Computed values

## bare, distorted (100) surface of cubic TaN, surface Ta atom (bonded to 5 N, and to Cl and W of the adsorbate; 0.4 Å below the adsorbate-free surface's top heavy atom; one of 2 alike) beside intact adsorbed WCl5, adsorption density 0.65 nm⁻²
r²SCAN ΔSCF on r²SCAN+rVV10 geometries results
remark: its lab check passed, but had no case like this; the thin slab distorts; the surface is metastable, as it has a lower form; the slab is probably too thin, so it may be 0.4 eV off
Ta 4f7/2 core-level shift with respect to the substrate line: 0.04 eV
initial-state component of the Ta 4f7/2 binding energy shift with respect to the substrate line: -0.11 eV
Ta 4f7/2 XPS shift due to final-state effects, measured from the substrate's own peak: 0.15 eV